Simulation summary

Compound & System & Method & Remark & Average angle between the molecular tails and the surface normal [degrees] \\
\hline
Si(111), with one OH on each top Si atom & ordered monolayer of the aminosilane C14H16F17NSi (O-H* + R-SiMe2(NMe2) → O-SiMe2R* + HNMe2, R = 1H,1H,2H,2H-perfluorodecyl), 2-molecule cell, 3.13 molecules/nm² & rev-vdW-DF2 & this kind of calculation missed its lab check; such tilts were far too large & 30.5 \\
bare GaN(10-10) & ordered monolayer of the carboxylic acid C8H8O2 (R-COOH → RCOO* + H*, R = benzyl, H* on a surface anion), 2.43 molecules per nm², 2 per cell & rev-vdW-DF2 & this kind of calculation missed its lab check; such tilts were far too large & 86.5 \\
bare (100) surface of MgO & ordered monolayer of the sulfonic acid C18H38O3S (R-SO3H → RSO3* + H*, R = octadecyl, H* on a surface anion), 2-molecule cell, 3.25 molecules/nm² & rev-vdW-DF2 & this kind of calculation missed its lab check; such tilts were far too large & 55 \\
bare (10$\bar{1}$0) surface of AlN & ordered monolayer of the phosphonic acid C6H6F9O3P (R-PO(OH)2 → RPO3H* + H*, R = 1H,1H,2H,2H-perfluorohexyl, H* on a surface anion), 2-molecule cell, 2.59 molecules/nm² & rev-vdW-DF2 & this kind of calculation missed its lab check; such tilts were far too large; protons moved, so the layer isn't quite the equation's product & 59 \\
bare tetragonal SrTiO3(001), TiO2-ended & ordered monolayer of the phosphonic acid C12H27O3P (R-PO(OH)2 → RPO3H* + H*, R = dodecyl, H* on a surface anion), 2-molecule cell, 2.2 molecules/nm² & rev-vdW-DF2 & this kind of calculation missed its lab check; such tilts were far too large & 67.5 \\
bare Ta(110) & ordered monolayer of the amine C12H27N (R-NH2 → RNH2*, R = dodecyl), 3.72 molecules per nm², 2 per cell & rev-vdW-DF2 & this kind of calculation missed its lab check; such tilts were far too large & 49.5 \\
bare monoclinic ZrO$_{2}$($\bar{1}$11) substrate & ordered monolayer of the amine C6H7N (R-NH2 → RNH2*, R = phenyl), 2-molecule cell, 4.51 molecules/nm² & rev-vdW-DF2 & this kind of calculation missed its lab check; such tilts were far too large & 29 \\
bare (110) surface of RuAl & ordered monolayer of the thiol C8H18S (R-SH → RS* + ½ H2, R = octyl), 2-molecule cell, 3.19 molecules/nm² & rev-vdW-DF2 & this kind of calculation missed its lab check; r2SCAN+rVV10's magnetism here may be an artefact; such tilts were far too large & 56.5 \\